Within r2SCAN, Mn3Zn (P4/mmm, No. 123) is found to have a states at the Fermi level of 0.55 per eV per atom.